When a (100) film of TaIr2Ga (about 8 Å thick ({110} on the underlying tetragonal axes), with Si for the outermost Ga) is calculated with DFT (PBEsol) (remark: doubtful), the density of states within about 0.2 eV of the Fermi energy is 0.637 states/eV per atom.
We ran DFT (PBEsol) on an AlRu4Ti3(100) slab (No. 139) (10.7-Å-thick slab) and found that its density of states within about 0.2 eV of the Fermi energy is 0.608 states/eV per atom.